Calculated properties

At the r2SCAN+rVV10 level, SrCaAs₂ in P6̄2m shows an rms thermal displacement of Sr atoms parallel to c at 298 K of 0.094 Å, a 298 K rms displacement ⟨u_⊥c²⟩^(1/2) of strontium atoms of 0.095 Å, an rms thermal displacement of Ca atoms parallel to c at 298 K of 0.098 Å, a 298 K rms displacement ⟨u_⊥c²⟩^(1/2) of calcium atoms of 0.096 Å, an rms thermal displacement of As atoms parallel to c at 298 K of 0.091 Å and a 298 K rms displacement ⟨u_⊥c²⟩^(1/2) of arsenic atoms of 0.098 Å.